{"compound": "As2Na4Zn", "space_group": "R-3m", "system": "(0001)-plane biaxial strain: -0.8%", "method": "PET-MAD-S 1.6 (machine-learned potential)", "volume [Å³/atom]": 26.1}
{"compound": "FeLaO6Ra2", "space_group": "Fm-3m", "method": "r2SCAN", "remark": "not the ground state", "largest spin moment on one atom [μB]": 2.569}
{"compound": "CrMo2W", "space_group": "F-43m", "system": "-2.25% (001) biaxial strain, out-of-plane dimension fixed", "method": "sX-LDA", "computed band gap [eV]": 0.00}
{"compound": "BaS4Sc4Se4Sr", "space_group": "C222", "method": "MS2", "remark": "doubtful: it includes the strain energy of another functional's geometry", "energy of mixing from BaSc2S2Se2 and SrSc2S2Se2 in the Cccm structure [meV/atom]": 1.483}
{"compound": "Cl4Cs2F2Ge", "space_group": "I4/mmm", "system": "(001)-plane biaxial strain: +2%", "method": "r²SCAN+D3(BJ)-ATM", "mean electronic relative permittivity": 2.404, "long-wavelength refractive index (mean over directions)": 1.550, "birefringence (extraordinary less ordinary index)": -0.058}
{"compound": "N2NbV", "space_group": "Pmm2", "system": "superlattice with 3/3 periodicity", "method": "HSEsol", "density of states within about 0.4 eV of the Fermi level [states/eV per atom]": 0.090}
{"compound": "Mo2NiPtTi8", "space_group": "I4/mmm", "method": "r²SCAN+rVV10", "volume [Å³/atom]": 15.5}
{"compound": "AsBiNbTa", "space_group": "Pc", "method": "PET-OMAD-S (machine-learned potential)", "remark": "without LO-TO splitting", "highest zone-center phonon [cm-1]": 264}
{"compound": "boron monoselenide", "space_group": "R-3m", "method": "LDA", "computed smallest direct gap [eV]": 2.818}
{"compound": "Be2CdSe4Zn", "space_group": "Pc", "method": "r²SCAN+D3(BJ)", "mean electronic relative permittivity": 6.025, "long-wavelength refractive index (mean over directions)": 2.454}
{"compound": "Cd4MgSeTe4", "space_group": "R3m", "method": "PBEsol+D3(BJ)", "computed smallest direct gap [eV]": 0.486}
{"compound": "AsCaRu", "space_group": "P-6m2", "method": "r2SCAN", "formation energy [eV/atom]": -0.57}
{"compound": "Al2AsO8P", "space_group": "Cmmm", "method": "r²SCAN+D3(BJ)", "formation energy [eV/atom]": -2.40}
{"compound": "As3Ga2In4P3", "space_group": "P3m1", "system": "at 2 GPa", "method": "PBEsol", "volume [Å³/atom]": 24.2}
{"compound": "IrMo2Rh", "space_group": "Pmm2", "method": "AM05", "density of states within about 0.2 eV of the Fermi level [states/eV per atom]": 0.707, "mean Fermi velocity [10⁵ m/s]": 5.278}
{"compound": "LiNa2S4Sb", "space_group": "P-42m", "method": "r2SCAN", "volume [Å³/atom]": 36.7}
{"compound": "Al4Ge4Sc3Y", "space_group": "Cm", "method": "PBEsol", "computed band gap [eV]": 0.00}
{"compound": "Li2SiSSe2", "space_group": "Imm2", "system": "on the lattice of Li2GeSSe2", "method": "HSE06", "computed band gap [eV]": 1.35}
{"compound": "Hg2S2Te3Zn3", "space_group": "R3m", "system": "(10-10)-plane biaxial strain: -1%", "method": "PBEsol", "volume [Å³/atom]": 26.5}
{"compound": "AgLaPt2Si2", "space_group": "P-3m1", "method": "r²SCAN+SOC", "density of states within about 0.2 eV of the Fermi level [states/eV per atom]": 0.497}
{"compound": "Pt4Si5Ge3", "space_group": "P-43m", "method": "SevenNet-l3i5 (machine-learned potential)", "transverse speed of sound in a polycrystal [km/s]": 1.196, "elastic Debye temperature [K]": 158.6}
{"compound": "Al3AsInN3", "space_group": "R3m", "system": "(0001)-plane biaxial strain: +0.75%", "method": "optB86b-vdW", "density of states within about 0.2 eV of the Fermi level [states/eV per atom]": 0.123}
{"compound": "Ge2YZn2", "space_group": "P-3m1", "method": "MACE-MPA-0 (machine-learned potential)", "volume [Å³/atom]": 20.9}
{"compound": "Pb5Se3Te2", "space_group": "Immm", "method": "LDA", "volume [Å³/atom]": 29.1}